DFT results

a TiSiN2O(010) slab in #9 (film 8.7 angstroms in thickness) was studied in DFT-PBEsol, where its conduction band minimum below the vacuum level equals 3.39 eV.